Simulation summary

non-crystalline Ga2O3, Ga atom (bonded to 4 O; to 5 O without the defect; 2.29 Å from the defect) at an O vacancy (charge 0; the missing O was bonded to 3 Ga; nearest metals Ga at 1.4 Å, Ga at 1.6 Å, Ga at 2.3 Å, Ga at 3.1 Å and Ga at 3.6 Å) by r²SCAN (remark: not checked against measurements; a learned potential made the glass; with the core hole its sign may differ) -> initial-state Ga 1s binding-energy shift (relative to its element's mean in the defect-free film) 0.69 eV, initial-state Ga 1s binding-energy shift (relative to the same atom without the defect) 0.61 eV
amorphous Ga-Zn oxide (Ga:Zn = 2:1), Ga atom (bonded to 5 O; 3.30 Å from the defect) at an O vacancy holding one H (charge +1; as H on metal; the missing O was bonded to 2 Ga and 1 Zn; nearest metals Ga at 1.7 Å, Zn at 2.0 Å, Ga at 2.5 Å, Zn at 2.9 Å and Ga at 3.1 Å) by r²SCAN (remark: not checked against measurements; a learned potential made the glass; includes a lasting rearrangement of the glass; without the cell's charged background, about 0.2 eV higher per unit of positive charge; with the core hole its sign may differ) -> initial-state Ga 1s binding-energy shift (relative to its element's mean in the defect-free film) -0.06 eV, initial-state Ga 1s binding-energy shift (relative to the same atom without the defect) -0.16 eV
amorphous In-Ga-Zn-O (In:Ga:Zn = 2:3:1), Ga atom (neighbours O at 1.86, 1.87 and 1.87 Å; H at 1.64 Å; nearest metal Ga at 3.01 Å; 1.64 Å from the defect) at interstitial H (charge -1; as H on metal; nearest metals Ga at 1.6 Å, In at 1.9 Å, Ga at 2.9 Å, In at 3.3 Å and Ga at 3.4 Å) by r²SCAN (remark: not checked against measurements; a learned potential made the glass; usually not the lowest form at this charge; includes a lasting rearrangement of the glass; without the cell's charged background, about 0.2 eV higher per unit of positive charge; with the core hole its sign may differ) -> initial-state Ga 1s binding-energy shift (relative to its element's mean in the defect-free film) 0.29 eV, initial-state Ga 1s binding-energy shift (relative to the same atom without the defect) 0.45 eV
amorphous Ga-Zn oxide (Ga:Zn = 5:1), Ga atom (bonded to 4 O; 3.85 Å from the defect) at an O vacancy (charge +2; the missing O was bonded to 2 Ga and 1 Zn; nearest metals Ga at 2.1 Å, Ga at 2.5 Å, Zn at 2.6 Å, Ga at 2.9 Å and Ga at 3.3 Å) by r²SCAN (remark: not checked against measurements; a learned potential made the glass; includes a lasting rearrangement of the glass; without the cell's charged background, about 0.2 eV higher per unit of positive charge; with the core hole its sign may differ) -> initial-state Ga 1s binding-energy shift (relative to its element's mean in the defect-free film) 0.21 eV, initial-state Ga 1s binding-energy shift (relative to the same atom without the defect) 0.04 eV